| compound | system | theory | net Bader charge of the cobalt atom in the ground state [e] | Q_Bader of Co (final state, incl. core-hole charge) [e] | local spin magnetic moment on Co in the ground state [Bohr magnetons] | Co atomic spin moment (core-hole state) [Bohr magnetons] |
|---|---|---|---|---|---|---|
| adsorbate-free Co(0001) | surface Co atom (bonded to 9 Co, and to N of the adsorbate; level with the adsorbate-free surface's top heavy atom) beside intact adsorbed pyrrole, surface concentration Γ = 1.19 nm⁻² | r2SCAN on r2SCAN+rVV10 geometries | 0.17 | 0.04 | 1.77 | 0.47 |